Co4Pt5(301) surface (space group I4/mmm) by r2SCAN => r2SCAN molecular adsorption energy of H2O -0.61 eV
Ti3RhN (space group Cmcm), (130) surface by r2SCAN => r2SCAN molecular adsorption energy of H2O -0.95 eV
Ti3WC4(01-18) surface (space group R-3m) by r2SCAN => r2SCAN molecular adsorption energy of H2O -0.66 eV
Ag2HgSiTe4(102) surface (space group I-42m) by r2SCAN => r2SCAN molecular adsorption energy of H2O -0.73 eV
TiWNi6(001) surface (space group Pmm2) by r2SCAN => r2SCAN molecular adsorption energy of H2O -0.56 eV
Ni2TiSi(110) surface (space group Fm-3m) by r2SCAN => r2SCAN molecular adsorption energy of H2O -1.06 eV
TaMoN(001) surface (space group P4/nmm) by r2SCAN => r2SCAN molecular adsorption energy of H2O -0.71 eV
Ga2AsSe (space group P4/mmm), (110) surface by r2SCAN => r2SCAN molecular adsorption energy of H2O -0.30 eV
ZrPt2Cu(100) surface (space group Pmmn) by r2SCAN => r2SCAN molecular adsorption energy of H2O -1.03 eV
MgZn3Sb3 (space group R-3), (0001) surface by r2SCAN => r2SCAN molecular adsorption energy of H2O -0.94 eV
MgIn3 (space group Pm-3m), (111) surface by r2SCAN => r2SCAN molecular adsorption energy of H2O -0.62 eV
HgTi3N2(10-10) surface (space group P6_3/mmc) by r2SCAN => r2SCAN molecular adsorption energy of H2O -0.91 eV
VFe2B4(001) surface (space group Immm) by r2SCAN => r2SCAN molecular adsorption energy of H2O -0.56 eV
Ca3Zn2Sn3 (space group Cmcm), (010) surface by r2SCAN => r2SCAN molecular adsorption energy of H2O -0.87 eV
Hf3N (space group R-3c), (11-23) surface by r2SCAN => r2SCAN molecular adsorption energy of H2O -1.06 eV
LaNi4Pt(100) surface (space group F-43m) by r2SCAN => r2SCAN molecular adsorption energy of H2O -0.99 eV
hafnium tin carbide MAX phase(0001) surface (space group P6_3/mmc) by r2SCAN => r2SCAN molecular adsorption energy of H2O -0.85 eV
Ba3ScSb3 (space group R3c), (11-20) surface by r2SCAN => r2SCAN molecular adsorption energy of H2O -0.95 eV
NbPtSi(210) surface (space group Pnma) by r2SCAN => r2SCAN molecular adsorption energy of H2O -1.08 eV
ordered Zr0.5Ti0.5N(10-14) surface (space group R-3m) by r2SCAN => r2SCAN molecular adsorption energy of H2O -0.71 eV
anti-NiAs-type rhodium monoboride(10-12) surface by r2SCAN => r2SCAN molecular adsorption energy of H2O -0.57 eV
Cu6InGe(001) surface (space group Pmm2) by r2SCAN => r2SCAN molecular adsorption energy of H2O -0.43 eV
ordered Hf0.5Zr0.5C(10-14) surface (space group R-3m) by r2SCAN => r2SCAN molecular adsorption energy of H2O -0.70 eV
D019 MoIr3(0001) surface by r2SCAN => r2SCAN molecular adsorption energy of H2O -0.81 eV
Mn3Ga4(11-2) surface (space group C2/m) by r2SCAN => r2SCAN molecular adsorption energy of H2O -0.64 eV
Y5AsTe4(001) surface (space group I4/mmm) by r2SCAN => r2SCAN molecular adsorption energy of H2O -0.63 eV
CoBe(110) surface (space group Pm-3m) by r2SCAN => r2SCAN molecular adsorption energy of H2O -0.65 eV
NaMn2N3(001) surface (space group Cmc2_1) by r2SCAN => r2SCAN molecular adsorption energy of H2O -0.57 eV
ordered In0.75Ga0.25Sb(102) surface (space group I-42m) by r2SCAN => r2SCAN molecular adsorption energy of H2O -0.67 eV
CuSn4S8 (space group F-43m), (111) surface by r2SCAN => r2SCAN molecular adsorption energy of H2O -0.33 eV
LiTmCu4(110) surface (space group F-43m) by r2SCAN => r2SCAN molecular adsorption energy of H2O -1.00 eV
InTaSe2 (space group P-6m2), (0001) surface by r2SCAN => r2SCAN molecular adsorption energy of H2O -0.13 eV